Simulation summary

scalar-relativistic r²SCAN gives a neutral He atom interacting with a neutral Sr atom in vacuum (most stable electronic state found) a HOMO level at 0.7 Å separation of -3.80 eV, a HOMO level at 0.8 Å separation of -3.81 eV, a HOMO level at 0.9 Å separation of -3.73 eV, a HOMO level at 1 Å separation of -3.62 eV, a HOMO level at 1.1 Å separation of -3.52 eV and a HOMO level at 1.2 Å separation of -3.44 eV.
scalar-relativistic r²SCAN predicts that an isolated pair of neutral Sb and Cs atoms (lowest electronic state found) has a HOMO level at 2.4 Å separation of -3.68 eV, a HOMO level at 2.6 Å separation of -3.39 eV, a HOMO level at 2.8 Å separation of -3.15 eV and a HOMO level at 3 Å separation of -2.95 eV.
scalar-relativistic r²SCAN predicts that an isolated pair of neutral Mg and V atoms (lowest electronic state found) has a HOMO level at 0.15 Å separation of -5.50 eV, a HOMO level at 0.2 Å separation of -5.21 eV, a HOMO level at 0.25 Å separation of -4.67 eV, a HOMO level at 0.3 Å separation of -4.29 eV, a HOMO level at 0.35 Å separation of -3.12 eV and a HOMO level at 0.4 Å separation of -3.21 eV.
scalar-relativistic r²SCAN predicts that a neutral Na atom interacting with a neutral I atom in vacuum (most stable electronic state found) has a HOMO level at 1.8 Å separation of -5.40 eV, a HOMO level at 2 Å separation of -5.69 eV and a HOMO level at 2.2 Å separation of -5.63 eV.